r2SCAN meta-GGA run on WPdPt in Imm2 finished: maximum ρλ over the transport axes = 23.6 ×10⁻¹⁶ Ω m²
r2SCAN meta-GGA run on hexagonal Hf2Co12Si7 in P-6 finished: maximum ρλ over the transport axes = 46.9 ×10⁻¹⁶ Ω m², degree of transport spin polarisation = 27 %
r2SCAN meta-GGA run on monoclinic Ca3RhIn2 in C2/c finished: maximum ρλ over the transport axes = 43.0 ×10⁻¹⁶ Ω m²
r2SCAN meta-GGA run on hexagonal CaCuIn in P-62m finished: maximum ρλ over the transport axes = 16.7 ×10⁻¹⁶ Ω m²